DFT results

Task: estimate the r²SCAN shifted to the HSE06 gap result for Nb2Te3O11 (P21212).
Answer: refractive index along the a axis at 589 nm 2.13, index of refraction for b-polarized light (589 nm) 2.22 and real part of the refractive index for E ∥ c at 589 nm 2.13

Q: What does r²SCAN shifted to the HSE06 gap give for GaTa2F11 (Ibam, No. 72)?
A: The refractive index along the a axis at 589 nm is 1.55, the index of refraction for b-polarized light (589 nm) is 1.61 and the real part of the refractive index for E ∥ c at 589 nm is 1.61.

Task: estimate the r²SCAN+U shifted to the HSE06 gap result for LaNi2O4 (C2/c, No. 15).
Answer: principal refractive index at 589 nm (axis inclined 3° to c) 2.14, refractive index nearly perpendicular to (100) at a wavelength of 589 nm 2.68 and index of refraction for b-polarized light (589 nm) 2.76

Task: estimate the r²SCAN shifted to the HSE06 gap result for Cs2RuO4 (Pnma, No. 62).
Answer: refractive index along the a axis at 589 nm 1.93, index of refraction for b-polarized light (589 nm) 1.92 and real part of the refractive index for E ∥ c at 589 nm 1.89